{"formula": "Ru(0001) (clean surface)", "case": "surface Ru atom (bonded to 9 Ru, and to Al and C of the adsorbate; 0.1 Å above the adsorbate-free surface's top heavy atom; one of 2 alike) beside intact adsorbed AlMe2(OiPr), surface concentration Γ = 0.99 nm⁻²", "xc": "r2SCAN ΔSCF on r2SCAN+rVV10 geometries", "remark": "its lab check passed, but had no case like this; at best metastable, as a reacted form is lower", "E_B(Ru 3d5/2) (E_F = 0, calibrated to one experimental line) [eV]": 279.69, "Ru 3d5/2 BE shift from the substrate signal [eV]": -0.30, "Ru 3d5/2 initial-state shift vs. the substrate line [eV]": -0.28, "core-hole screening contribution to the Ru 3d5/2 BE shift relative to the substrate signal [eV]": -0.02}
{"formula": "bare RuAl(110)", "case": "surface Ru atom (bonded to 6 Al and 4 Ru, and to N of the adsorbate; 0.2 Å above the adsorbate-free surface's top heavy atom) beside intact adsorbed HNEt2, coverage 1.00 per nm²", "xc": "r2SCAN ΔSCF on r2SCAN+rVV10 geometries", "remark": "its lab check passed, but had no case like this; its calibration, in a metal, may not carry over", "E_B(Ru 3d5/2) (E_F = 0, calibrated to one experimental line) [eV]": 278.84}